We ran PET-MAD-S 1.6 (machine-learned potential) on In4Ga2As3Sb3 (space group C2, monoclinic) and found that its bulk modulus is 50 GPa.
When fcc Th is calculated with DFT (PBEsol), the bulk modulus is 59 GPa. In the lab, it shows a bulk modulus of 54 GPa (isothermal, piston-cylinder compression).
We ran PW91 on L12 AgAu3 and found that its bulk modulus is 118 GPa.
We ran MACE-MPA-0 (machine-learned potential) on NbWCr2N2 (space group P4/nmm, tetragonal) and found that its bulk modulus is 273 GPa.
We ran SevenNet-l3i5+D3(BJ) (machine-learned potential) on Cu2InGaO4 (space group Pnnm, orthorhombic) and found that its bulk modulus is 150 GPa.
We ran rVV10 on InGaS2 (space group P63mc) and found that its bulk modulus is 32 GPa.
We ran r2SCAN+rVV10 on Sn3PbTe4 (space group Pm-3m, cubic) and found that its bulk modulus is 46 GPa.
We ran MACE-MPA-0 (machine-learned potential) on Fe3Ni2 (space group C2/m, monoclinic) and found that its bulk modulus is 183 GPa. Experiment gives Fe0.60Ni0.40 (alloy, Fm-3m) a bulk modulus of 129 GPa (paramagnetic-state modulus).
We ran PET-OMAD-S (machine-learned potential) on V2WTa3C6 (space group P-6) and found that its bulk modulus is 271 GPa.
When ordered Hf0.5Ti0.5N (space group C2/m, monoclinic) is calculated with PET-MAD-S 1.6 (machine-learned potential), the bulk modulus is 230 GPa.
When Zn4Cd4S4Se3Te (space group Pm, monoclinic) is calculated with Stillinger-Weber (force field), the bulk modulus is 69 GPa.
When ordered PbTe0.75S0.25 (space group Pm-3m, cubic) is calculated with r2SCAN meta-GGA, the bulk modulus is 47 GPa.
When galena (PbS) (space group Fm-3m, cubic) is calculated with DFT (PBEsol), the bulk modulus is 60 GPa. As measured, it has a bulk modulus of 52.9 GPa.
When Al2InGaAs2Sb2 (space group Pmm2, orthorhombic) is calculated with DFT (PBEsol), the bulk modulus is 57 GPa.
We ran PET-OMat-S (machine-learned potential) on Pd3Ni3Ge2Si (space group Pm) and found that its bulk modulus is 160 GPa.
When CuGaPCl (space group I212121) is calculated with SevenNet-l3i5+D3(BJ) (machine-learned potential), the bulk modulus is 41 GPa.
When Li2AgCd (space group F-43m, cubic) is calculated with SevenNet-0 (machine-learned potential), the bulk modulus is 38 GPa.
When Ti3Co3Si2Ge (space group P-6, hexagonal) is calculated with PET-OMat-S (machine-learned potential), the bulk modulus is 173 GPa.
When LiLa5Si4 (space group Amm2, orthorhombic) is calculated with MACE-MPA-0 (machine-learned potential), the bulk modulus is 52 GPa.
We ran PET-OMat-S (machine-learned potential) on InGaScAl3N6 (space group Cm, monoclinic) and found that its bulk modulus is 161 GPa.
When InSbSeTe2 (space group R3m) is calculated with PBE+D3(BJ), the bulk modulus is 37 GPa.
We ran SevenNet-0 (machine-learned potential) on MoW2Re (space group Ama2, orthorhombic) and found that its bulk modulus is 347 GPa.
When Sc6AlInN8 (space group Cm) is calculated with PET-MAD-S 1.6 (machine-learned potential), the bulk modulus is 201 GPa.
When Sn3SiC4 (space group P-43m) is calculated with DFT (PBEsol), the bulk modulus is 154 GPa.